{"compound": "SnZrPb2O6", "space_group": "R3m", "system": "at 2.5 gigapascals", "method": "LDA", "average electron effective mass [m_e]": 0.33}